niobium disulphide (NbS2), neutral missing niobium atom (VNb) in a sheet, 36-atom supercell, S-rich conditions / SevenNet-l3i5 (machine-learned potential) / formation energy: 2.0 eV
Ca1 O6 Sr1 Ti2 (I-42m, #121) / r²SCAN / volume: 12 Å³ per atom
Ga3AsSb2 (P3m1), (11-20) surface, 6.4 Å film / PBE / ionization potential: 4.8 eV
B3 aluminium phosphide / PET-MAD-S 1.6 (machine-learned potential) / volume: 21 Å³ per atom
Si2CGe (P3m1), Sb substituting for Ge, 1 in 9 / PBE+D3(BJ) / density of states within about 0.4 eV of the Fermi level: 0.261 states/eV per atom
Ti2CN (R-3m), Hf substituting for Ti, 1 in 14 / PET-OMAD-S (machine-learned potential) / substitution energy: 0.2 eV
2H-tungsten(IV) selenide, iron substituting for tungsten (FeW), +4.5% equibiaxial strain parallel to (0001), Fe doping level 12.5% / rev-vdW-DF2 / net spin moment of the cell: 2.003 μB / largest spin moment on one atom: 1.714 μB
Ge1 N8 Si4 Zr1 (Pm, #6) / GFN1-xTB (tight binding) (remark: doubtful: it relaxed to a cell whose proportions differ from the given one's by over 8%) / bulk modulus: 136 GPa